First-principles data

Within r2SCAN+rVV10, Nb₁₃Au₃ (space group Pmmm) is found to have an electronic DOS in a window of about ±0.4 eV centered on the Fermi energy of 1.018 states/eV per atom. Within DFT-r2SCAN, Y₆Si₂AsTe₃ (space group P1̄) is found to have an electronic DOS in a window of about ±0.4 eV centered on the Fermi energy of 0.223 states/eV per atom. Ca₄MgIn₃ (space group R3̄m) was studied in DFT-HSE06, where its electronic DOS in a window of about ±0.4 eV centered on the Fermi energy equals 0.394 states/eV per atom. Within r2SCAN+D3(BJ)+SOC, a neutral Sn monovacancy in Mg₂YSnN (space group P4/mmm) (30-atom supercell) is found to have an electronic DOS in a window of about ±0.4 eV centered on the Fermi energy of 0.176 states/eV per atom. Li at the Mg position (next to 1 Bi, 1 In and 10 Mg) in Mg₁₄InBi (space group P6̄m2) (1/42 substitution) was studied in DFT-HSE06 (remark: doubtful), where its electronic DOS in a window of about ±0.4 eV centered on the Fermi energy equals 0.347 states/eV per atom. Within DFT (LDA), rock-salt zirconium nitride (space group Fm3̄m) is found to have an electronic DOS in a window of about ±0.4 eV centered on the Fermi energy of 0.327 states/eV per atom. Within optPBE-vdW, neutral B at an interstitial site in W₂IrPt (space group P4/mmm) (36-atom supercell) is found to have an electronic DOS in a window of about ±0.4 eV centered on the Fermi energy of 0.634 states/eV per atom. Within vdW-DF-cx, Pd at the Cu position in IrRhCuSi (space group F4̄3m) (1/8 substitution) is found to have an electronic DOS in a window of about ±0.4 eV centered on the Fermi energy of 0.519 states/eV per atom. Within DFT-PBEsol, Zn at the Al position in Ir₃RhAl₄ (space group I4/mmm) (1/16 substitution) is found to have an electronic DOS in a window of about ±0.4 eV centered on the Fermi energy of 0.238 states/eV per atom. Within r2SCAN+SOC, Ta at the Ti position (3-fold site) in Ti₈SiC₃ (space group R3̄m) (1/16 substitution) is found to have an electronic DOS in a window of about ±0.4 eV centered on the Fermi energy of 0.666 states/eV per atom. A neutral Sn monovacancy (site 1 of 6) in Sn₃Ge₄ (space group Cm) (42-atom supercell) was studied in DFT-PBEsol (remark: doubtful: it relaxed to a cell whose proportions differ from the given one's by over 8%), where its electronic DOS in a window of about ±0.4 eV centered on the Fermi energy equals 0.216 states/eV per atom. Y at the Au position in L12 AuCu₃ (space group Pm3̄m) (1/8 substitution) was studied in DFT-r2SCAN, where its electronic DOS in a window of about ±0.4 eV centered on the Fermi energy equals 0.305 states/eV per atom. Substitutional Li in hcp aluminum (6.25% Li-doped) was studied in DFT-HSE06, where its electronic DOS in a window of about ±0.4 eV centered on the Fermi energy equals 0.362 states/eV per atom. Within DFT-HSE06, a neutral Nb-on-Mo antisite (site 2 of 5) in NbWMo14 (space group P4/mmm) (32-atom cell) is found to have an electronic DOS in a window of about ±0.4 eV centered on the Fermi energy of 0.409 states/eV per atom. Within DFT-r2SCAN, Hf₃Zr₃RhSb₂ (space group P31m) is found to have an electronic DOS in a window of about ±0.4 eV centered on the Fermi energy of 0.683 states/eV per atom. Within DFT-PBEsol, MgAu₅Bi (space group P4/mmm) is found to have an electronic DOS in a window of about ±0.4 eV centered on the Fermi energy of 0.354 states/eV per atom.